According to r2SCAN+rVV10, C2H8INS [P21/c, monoclinic] has a mean Bader charge on carbon atoms of 0.10 e, a mean Bader charge on hydrogen atoms of 0.21 e, a mean Bader charge on nitrogen atoms of -1.13 e, a mean Bader charge on sulfur atoms of -0.06 e and a mean Bader charge on iodine atoms of -0.69 e. At the r2SCAN+rVV10 level, Cs2BeP2Se6 [C2/c, monoclinic] shows a heat of formation of -0.8 eV atom⁻¹.